Calculated properties

[HSE06] V_Ga near the Si3N4/Al0.25Ga0.75N interface on the polar faces of Al0.25Ga0.75N, IF 1, metal-face (0001) Al0.25Ga0.75N against Si3N4, depth 5.8 Å in Al0.25Ga0.75N, NN: 4 N (remark: one site in one model; this method missed its lab check): position of the vertical -2 → -3 level above the top of the valence band of Al0.25Ga0.75N = 3.19 eV, E(q = -3, geometry of q = -2) − E(q = -3, relaxed geometry) = 0.74 eV, mass-weighted atomic displacement on charge capture or emission, ΔQ (-2/-3) = 1.9 amu^½ Å